crystal	system	method	remark	reverse activation barrier from the separately adsorbed products [eV]
breaking of the O–Si bond of surface-bound SiO, giving O* and Si*, on Mo(110) predosed to 16.9 Si per nm²	surface cell area 1.12 nm²	RPBE//rev-vdW-DF2	the surface itself rearranges; the layer rearranges into a higher form than its reference, and a lower one may exist; the barrier may be too high, as the path starts above the reactants' lowest state	0.88